Computed values

lacunar spinel Nb4GaS8, neutral O interstitial, 26-atom cell | GFN1-xTB (tight binding) | density of states within about 0.4 eV of the Fermi energy: 0.753 states/eV per atom
Ti2MoSb (P4/mmm), Zr substituting for Ti, 1 in 16 | OFR2 | ΔE_sub: 0.2 eV
InGaAl4Sb6 (Pm), neutral In on the Sb site (site 6 of 6), 48-atom cell, from the pure elements | hybrid DFT (HSE06) (remark: doubtful: it includes the strain energy of another functional's geometry) | formation energy: 2.0 eV
Y5SiTe5 (C2/m) | DFT (r2SCAN) | formation energy from the elements: -1.6 eV atom⁻¹
rhombohedral BiFeO3 (R3c), Cl atom occupying an O lattice site, 1 in 18 | vdW-DF-cx (remark: doubtful) | net magnetic moment of the simulation cell (spin only): 0.333 μB | largest atomic spin magnetic moment: 3.594 μB
Ag6Al (R-3), (0001) face, 7.0 Å film | PET-OMat-S (machine-learned potential) | surface energy: 0.8 J/m2
WPd2 (I4/mmm) | PBEsol+DMFT | max. long-lived d moment (PM state): 0.017 μB | maximum instantaneous local moment of a d shell: 0.758 μB
Au3SbBi2 (Cmcm), (100) face, 13.6 Å film | AM05 | workfunction: 4.0 eV
YAuO2 (R-3m), (11-20) surface, 12.4 Å film | hybrid DFT (HSE06) | conduction band minimum below the vacuum level: 1.5 eV
YbSb2O4Cl (P4/mmm) | BEEF-vdW (remark: 4f levels left out) | computed band gap: 0.0 eV
ordered Mg0.75Zn0.25O (Imm2), (100) face, 3.5 Å film | r2SCAN+D3(BJ) | conduction band minimum below the vacuum level: 2.5 eV
GdNi4In (F-43m) | AM05+U | density of states within about 0.4 eV of the Fermi energy: 0.763 states/eV per atom | electron spin polarization in an energy window around EF: 6.54 % | largest atomic spin magnetic moment: 6.921 μB
Na4InBr5 (I4/m) | N12 | average ε∞: 3.422 | mean long-wavelength refractive index: 1.850
Ta2Sn3Se10 (P-1) | r2SCAN+D3(BJ) | density of states within about 0.4 eV of the Fermi energy: 0.228 states/eV per atom
Ba2InPbP (P2_1/m), (010) face, 7.1 Å film | r2SCAN+SOC | density of states within about 0.2 eV of the Fermi energy: 0.781 states/eV per atom
SnGe4S2Te3 (Cm), neutral Te vacancy (site 3 of 3), 30-atom cell | MS0 | computed largest energy gap near the Fermi level: 0.305 eV | computed electronic gap between occupied and empty levels: 0.305 eV